Compound, Symmetry, Method, Result
Si2As2O7, P-1, r²SCAN+rVV10, "electrons per atom (filled shells, O 2p) 5.1; band centre from the valence band top (filled shells, O 2p) -3.19 eV"
TaPdGe, Pnma, r2SCAN, "electrons per atom (filled shells, Ge 4p) 3.0; band centre from the Fermi level (filled shells, Ge 4p) -4.26 eV"
Sr8Bi5Te, I-4, r²SCAN+rVV10, "electrons per atom (filled shells, Te 5p) 5.3; band centre from the Fermi level (filled shells, Te 5p) -2.58 eV"
CeGa2H2, P6/mmm, r2SCAN, "electrons per atom (filled shells, Ce 5d) 2.1; band centre from the Fermi level (filled shells, Ce 5d) -4.01 eV; electrons per atom (filled shells, Ce 4f) 1.3; band centre from the Fermi level (filled shells, Ce 4f) -0.37 eV; electrons per atom (filled shells, Ga 4s) 0.9; band centre from the Fermi level (filled shells, Ga 4s) -7.61 eV"